DFT results

crystal & system & method & remark & elastic constant C11 [GPa] & elastic constant C12 [GPa] & elastic constant C13 [GPa] & elastic constant C33 [GPa] & elastic constant C44 [GPa] \\
\hline
Al$_{0.75}$Sc$_{0.25}$N:As (wurtzite, 2.08% of anion sites substituted) & stress-free, one quasi-random Al36Sc12N47As cell, single domain & HSE06 & not checked against measurements & 325 & 147 & 124 & 250 & 104 \\
wz-ZnO with In and compensating vacancies on 12.5% and 6.25% of the cation lattice sites, respectively & stress-free, one quasi-random Zn39In6O48 cell, single domain & r2SCAN & not checked against measurements & 169 & 104 & 87 & 153 & 35 \\
wurtzite Al$_{0.75}$Sc$_{0.25}$N with 2.08% Hf on the cation sublattice and 2.08% C on the anion sublattice & stress-free, one quasi-random Al35Sc12HfCN47 cell, single domain & HSE06 & not checked against measurements & 330 & 150 & 130 & 232 & 108 \\
wurtzite ZnO with 16.7% Mg on the cation sublattice & (0001) film at +3% biaxial strain, one quasi-random Zn40Mg8O48 cell, single domain & r2SCAN & not checked against measurements & 196 & 108 & 101 & 142 & 48 \\